{"formula": "Ac3GeS2", "sg": "Pmma, #51", "case": "(100) slab", "xc": "r2SCAN meta-GGA", "γ_surf [J/m2]": 0.6}
{"formula": "TlReO4", "sg": "Pbcn, #60", "case": "(041) slab", "xc": "r2SCAN+rVV10", "remark": "perhaps lowered by a distortion", "γ_surf [J/m2]": 0.2}
{"formula": "Al3AsS3", "sg": "Cmc21, #36", "case": "(010) slab", "xc": "r2SCAN meta-GGA", "γ_surf [J/m2]": 0.5}
{"formula": "HgAu2O(CO3)", "sg": "P1, #1", "case": "(010) slab", "xc": "r2SCAN+rVV10", "γ_surf [J/m2]": 0.5}
{"formula": "Ba2BeSb2", "sg": "Ibam, #72", "case": "(110) slab", "xc": "r2SCAN+rVV10", "γ_surf [J/m2]": 0.5}
{"formula": "SrPt5Ge2", "sg": "Immm, #71", "case": "(110) slab", "xc": "r2SCAN meta-GGA", "γ_surf [J/m2]": 1.0}
{"formula": "RhZr24O47", "sg": "P1, #1", "case": "(001) slab", "xc": "DFT (PBEsol)", "γ_surf [J/m2]": 1.3}
{"formula": "Ca15Hf2Ti13Tc2O48", "sg": "P1, #1", "case": "(001) slab", "xc": "r2SCAN meta-GGA", "γ_surf [J/m2]": 1.3}
{"formula": "Cs2(N3)I", "sg": "P4/mbm", "case": "(111) surface", "xc": "r2SCAN+rVV10", "γ_surf [J/m2]": 0.3}
{"formula": "ZrAl2", "sg": "Fd-3m, #227", "case": "(331) slab", "xc": "r2SCAN meta-GGA", "γ_surf [J/m2]": 1.9}
{"formula": "SrThSb", "sg": "P4/nmm, #129", "case": "(001) slab", "xc": "r2SCAN+rVV10", "γ_surf [J/m2]": 0.5}
{"formula": "Fe2Co3Ga", "sg": "P-3m1, #164", "case": "(11-21) slab", "xc": "r2SCAN meta-GGA", "γ_surf [J/m2]": 2.6}
{"formula": "β-Si3N4", "sg": "P63/m", "case": "(12-30) surface", "xc": "r2SCAN meta-GGA", "γ_surf [J/m2]": 2.4, "experiment": "Si3N4 (phase not stated): mean surface energy 1.8 J/m² (clean powder)"}
{"formula": "CsHf3Sn2Bi3", "sg": "P6/mmm, #191", "case": "(0001) slab", "xc": "r2SCAN+rVV10", "γ_surf [J/m2]": 0.2}
{"formula": "Ca5Sn2", "sg": "Cccm", "case": "(110) surface", "xc": "r2SCAN meta-GGA", "γ_surf [J/m2]": 0.7}
{"formula": "Mn15Si17O48", "sg": "P1, #1", "case": "(1-10) slab", "xc": "r2SCAN+U", "γ_surf [J/m2]": 0.8}